Within DFT (r2SCAN), a Zn atom (bonded to 5 O; 1.96 Å from the defect) at an O vacancy (charge +2; the missing O was bonded to 2 In, 1 Ga and 1 Zn; nearest metals Zn at 2.0 Å, In at 2.4 Å, Ga at 2.6 Å, In at 2.8 Å and Zn at 3.2 Å) in a-InGaZnO₄ (cooling rate 3 K/ps) (remark: not checked against measurements; a learned potential made the glass; without the cell's charged background, about 0.2 eV higher per unit of positive charge; with the core hole its sign may differ) is found to have an initial-state contribution to the Zn 1s binding energy shift from the average over Zn atoms in the defect-free film of 0.30 eV and a Zn 1s BE shift (initial state only, same atom, defective minus pristine) of 0.48 eV.